compound	symmetry	case	functional	remark	result
aluminum nitride	-	nearest-neighbor Hf_Al–Ti_Al pair, charge 0, spin 1, about C1 symmetry, nucleus: N with 2 Al at 1.82 to 1.85 Å, 1 Hf at 2.02 Å and 1 Ti at 2.02 Å, 2.02 Å from the atom with the most spin	PBEsol on HSE06 geometries	the sign means little, as η is near 1	¹⁴N nuclear quadrupole coupling constant 0.53 MHz
h-boron nitride	P63/mmc	nearest-neighbor N_B–V_B pair, at the measured lattice, charge +1, spin 1, about C2v symmetry, nucleus: N with 1 N at 1.39 Å and 2 B at 1.47 to 1.48 Å, 1.39 Å from the atom with the most spin, mean of 2 alike	r²SCAN on HSE06 geometries	-	¹⁴N nuclear quadrupole coupling constant 3.83 MHz; Voronoi atomic spin population ρ 0.093 electrons
gallium(III) nitride	-	nearest-neighbor Be_Ga–Be_Ga pair, charge -1, spin 1/2, about Cs symmetry, nucleus: N with 4 Ga at 1.94 to 1.96 Å, 3.0 Å from the atom with the most spin, mean of 2 alike	r²SCAN on HSE06 geometries	-	¹⁴N nuclear quadrupole coupling constant -0.12 MHz; Voronoi atomic spin population ρ 0.034 electrons